With DFT (r2SCAN), we obtain for the (001) facet of Hf2CrN3 (Immm, no. 71) (film thickness 4.6 Å) a work function of 3.69 eV.
Calculations on the neutral As vacancy (VAs) in GaAl3As4 (I-42m, no. 121) (32-atom cell, chemical potentials of the pure elements) with hybrid DFT (HSE06) (remark: doubtful: it includes the strain energy of another functional's geometry) yield a formation energy of 4.35 eV.
Calculations on a sheet of ZrSn2S4Se2 (C2/m) (2 layers) with DFT (LDA) yield an ionization potential of 6.45 eV.
Calculations on a Ge-for-C substitution (GeC) in Nb2AlC MAX phase (1 out of 8) with DFT (r2SCAN) yield a substitution energy of 4.43 eV.
With rev-vdW-DF2, we obtain for a slab cut parallel to the (100) plane of ZrPd2Zn2 (thickness t ≈ 11 Å (ordered-cell indices), Au substitution at the outermost Pd sites) a density of states within about 0.2 eV of the Fermi level of 0.691 states/eV per atom.
With DFT (PBEsol), we obtain for a Mg-for-Ag substitution (MgAg) in Au3Ag2Sn2 (C2/m, no. 12) (1 out of 8) a substitution energy of -1.01 eV.
With DFT (PBEsol), we obtain for the (100) facet of Ag2Al (P4/nmm, no. 129) (film thickness 8.6 Å) a work function of 4.22 eV.
With MS-B86bl, we obtain for the neutral Si vacancy (Vac_Si) in Nb2VSi2 (P4/mbm, no. 127) (30-atom cell, chemical potentials of the pure elements) (remark: doubtful: it includes the strain energy of another functional's geometry) a formation energy of 2.52 eV.